First-principles data

a regular Si-O bond near the interface of monoclinic HfO2(001) on amorphous SiO2 (0.6 Å into the amorphous SiO2 from interface 1, total charge 0, reaction: Si-O + a free H atom → Si• + H-O) was studied in LC-ωPBE (remark: one path at one site in one model; the bonds that change differ from those named; not checked against measurements), where its ΔE_rxn equals 0.41 eV.

Within r²SCAN, a normal Si–Si bond in the vicinity of the Si(001)-SiO2 interface (model no. 3) (1.6 Å into the Si from interface 1, total charge 0, reaction: Si-Si + HCl → Si-Cl + H-Si) (remark: one path at one site in one model; not checked against measurements) is found to have a ΔE_rxn of 0.48 eV.

a regular O atom near the interface of amorphous SiO2 on rutile SnO2(101) (3.7 Å into the amorphous SiO2 from interface 1, total charge +1, reaction: O-H → H on another O, sought towards the channel's middle) was studied in r²SCAN (remark: one path at one site in one model; the reactants have a lower arrangement; not checked against measurements), where its ΔE_rxn equals -0.63 eV.

an O vacancy near the interface of a-SiO2 on ML MoS2 (4.5 Å into the amorphous SiO2 from interface 1, total charge 0, reaction: Si-Si + H2O → Si-OH + H-Si) was studied in HSE06+D3(BJ) (remark: one path at one site in one model; may include a change elsewhere in the stack; the reactants have a lower arrangement; the products have a lower arrangement; not checked against measurements), where its ΔE_rxn equals -0.53 eV.

a regular As-As bond near the interface of Al2O3 on As-terminated GaAs(001) (1.5 Å into the GaAs from interface 2, the lower As-terminated (001) face of GaAs against Al2O3, total charge 0, reaction: among the atoms of As-As + H2, a step that breaks As-As, As-H, As-H, O-Al and Al-H and forms As-H, As-H and As-H) was studied in HSE (remark: one path at one site in one model; an end point may not be fully relaxed; not checked against measurements), where its ΔE_rxn equals -0.30 eV.

Within r²SCAN, near-interface Ge dangling bond (back bonds: 2 Ge, 1 O) in HfO2 on Ge(001) (0.4 Å into the Ge from interface 2, the lower (001) face of Ge against HfO2, total charge 0, reaction: Ge-H + H2O → Ge-OH + H2) (remark: one path at one site in one model; an end point may not be fully relaxed; may include a change elsewhere in the stack; the path dips below its start; not checked against measurements) is found to have a ΔE_rxn of -0.25 eV.

Within RPBE, a Ge dangling bond with two Ge and one Si back-bond near the SiO2/Si0.25Ge0.75(001) interface, the Si0.25Ge0.75 relaxed (0.5 Å into the Si0.25Ge0.75 from interface 2, total charge 0, reaction: Ge• + HCl → Ge-Cl + H) (remark: one path at one site in one model; not checked against measurements) is found to have a ΔE_rxn of 1.39 eV.

Within r²SCAN, a regular Si-O bond near the interface of nitrided SiO2 on Si0.75Ge0.25(110) strained to Si (0.0 Å into the amorphous SiO2 from interface 1, total charge 0, reaction: among the atoms of Si-O + H2, a step that breaks H-H and forms Si-H and O-H) (remark: one path at one site in one model; not checked against measurements) is found to have a ΔE_rxn of 1.25 eV.

Within RPBE, a gallium dangling bond back-bonded to three nitrogen atoms near the interface of SiO2 with the (1-100) surface of GaN (0.7 Å into the GaN from interface 2, total charge 0, reaction: Ga• + HF → Ga-F + H) (remark: one path at one site in one model; an end point may not be fully relaxed; not checked against measurements) is found to have a ΔE_rxn of 1.19 eV.

a Ga dangling bond (backed by two Sb and one O) near the interface of Al2O3 on Ga-terminated GaSb(001) (0.2 Å into the GaSb from interface 1, the upper cation-terminated (001) face of GaSb against Al2O3, total charge 0, reaction: Ga• + H2O → Ga-OH + H) was studied in HISS (remark: one path at one site in one model; the released atom ends up bonded, not free; the reactants have a lower arrangement; the products have a lower arrangement; not checked against measurements), where its ΔE_rxn equals -0.53 eV.

a regular Si-N bond near the Si3N4/Si(001) interface (1.8 Å into the amorphous Si3N4 from interface 1, total charge 0, reaction: among the atoms of Si-N + H2, a step that breaks H-H and forms Si-H, Si-H and N-H) was studied in HISS (remark: one path at one site in one model; not checked against measurements), where its ΔE_rxn equals 1.06 eV.

a regular O atom near the interface of SiO2 on Si0.5Ge0.5(001) strained to Si (0.3 Å into the Si0.5Ge0.5 from interface 1, total charge +1, reaction: H in a bond of the channel → H on the interface's O) was studied in r²SCAN (remark: one path at one site in one model; not checked against measurements), where its ΔE_rxn equals 0.30 eV.

Within HISS, a C dangling-bond centre (C adatom over second-layer C, three Si neighbours) near the nitrided-SiO2 interface of polar-face 4H-SiC (0.5 Å into the amorphous SiO2 from interface 1, the Si face, (0001), of 4H-SiC against nitrided SiO2, total charge 0, reaction: C-H → bare C + H in a nearby bond) (remark: one path at one site in one model; the same calculation in HSE06 missed its lab check) is found to have a ΔE_rxn of 5.17 eV.

Within HISS, a dangling bond of N3≡Ga• type near the SiO2 interface with both polar faces of Al0.25Ga0.75N (0.6 Å into the Al0.25Ga0.75N from interface 1, the metal face, (0001), of Al0.25Ga0.75N against SiO2, total charge 0, reaction: among the atoms of Ga-H + NH3, a step that breaks Ga-H, Ga-O and N-H and forms Al-N, Al-H, Ga-O and H-H) (remark: one path at one site in one model; the H2 is bound to the site; not checked against measurements) is found to have a ΔE_rxn of 1.39 eV.